DFT results

When the (1 0 0) face of Al2Zn2Sr (I4/mmm, tetragonal) (thickness t = 6.3 Å) is calculated with PBEsol, the E_surf is 1.11 J/m2.
We ran r2SCAN on a neutral vacant Sb site (Va_Sb) in RhLa6Sb2 (P31m, trigonal) (supercell size: 27 atoms) and found that its mean outward relaxation of the nearest neighbours around the defect is 0.050 Å and its maximum displacement of a host atom from its unrelaxed position is 0.171 Å.
We ran LDA on a Bi substitutional (Bi_P) in black P (1 in every 24 substituted) (remark: doubtful: it includes the strain energy of another functional's geometry) and found that its substitution energy is 0.72 eV.
When Zn substituting for Cu in VAu6Cu (Pmmm) (1 in 4) is calculated with MACE-MPA-0 (machine-learned potential), the substitution energy is -0.46 eV.
When Zr replacing Hf (Zr_Hf) in Ru3HfC (Pm-3m, cubic) (1 in every 8 substituted) is calculated with HSE06 (remark: doubtful: it includes the strain energy of another functional's geometry), the substitution energy is 0.14 eV.
When a sheet of In2SiS3 (P-1, triclinic) (3L) is calculated with MS0 (remark: doubtful: the k-points may have missed a band edge, or a crossing of bands), the electron affinity is 2.84 eV.
We ran vdW-DF-cx on the (10-10) face of IrLa (P63/mmc, hexagonal) (thickness t = 15.4 Å) (remark: doubtful: it includes the strain energy of another functional's geometry) and found that its E_surf is 1.40 J/m2.
We ran PET-OMat-S (machine-learned potential) on Al7Cu2Ni3Pt2 (Amm2, orthorhombic) and found that its GH is 52.63 GPa, its Hill Young's modulus EH is 141.6 GPa, its maximum zone-centre vibrational frequency of the computational cell is 338.9 cm^-1, its Poisson's ratio (Voigt–Reuss–Hill average) is 0.345, its aggregate compressional wave velocity VP is 5.297 km/s and its aggregate shear-wave velocity VS is 2.577 km/s.
When RbCaF3 (P4/mbm) is calculated with r2SCAN, the electron effective mass m* is 0.51 m₀.
When Co4SiGe3 (Cm, monoclinic) is calculated with r2SCAN, the mass density is 8.001 g/cm³, the average nearest-neighbor distance ⟨dNN⟩ is 2.359 Å, the lattice parameter a is 11.25 Å, the cell length b is 3.739 Å, the c lattice constant is 4.844 Å and the β angle of the conventional unit cell is 101.0 degrees.
We ran HISS on a (001) film of BiLaO4 (film thickness ~10 Å, plane indexed on the ordered lattice, Se replacing the outermost O atoms) and found that its computed lowest direct bandgap is 1.328 eV.
We ran GFN1-xTB (tight binding) on Ga4NPAs2 (I-42m) and found that its elastic tensor component C44 is 44.29 GPa, its Poisson's ratio (Voigt–Reuss–Hill average) is 0.272, its HV (empirical estimate) is 5.490 GPa, its aggregate compressional wave velocity VP is 4.892 km/s, its aggregate shear-wave velocity VS is 2.740 km/s and its Debye temperature ΘD from the average sound velocity is 332.8 K.